Crystal & Case & Theory & Remark & per-cell infrared absorption intensity for light polarized normal to the surface [km/mol] \\
\hline
α-cristobalite SiO2(101) with 4.9 single silanols per nm² & band of the Si-O stretch of OH bonded to Si (mixed with the motion of the slab's own bonds; the higher in wavenumber of 2 such; one mode per cell) at the reacting site before the step O-HfCl3* + H2O2 → O-HfCl2(OOH)* + HCl (earlier: HfCl4 binds at O-H and loses Cl as HCl), 1.6 nm² cell & PBEsol & not checked against measurements & 1.5 \\